| Compound | Symmetry | Method | Remark | Mixing enthalpy with respect to Imm2 InAl₄P₃As₂ and Imm2 InGa₄P₃As₂ [meV per atom] |
|---|---|---|---|---|
| InAl₂Ga₂P₃As₂ | Cm, #8 | LDA | doubtful: it includes the strain energy of another functional's geometry | 2.649 |